Simulation summary

* tetragonal ordered Zn0.5Cd0.5SnSb2 (space group I-4): PBEsol+D3 (remark: doubtful: it includes the strain energy of another functional's geometry) ΔE_mix vs. I-42d ZnSnSb2 and I-42d CdSnSb2 3.044 meV/atom